formula & symmetry & method & volume [Å³/atom] \\
\hline
Zr$_{4}$GeSi & I422, #97 & DFT-HSE06 & 19.6 \\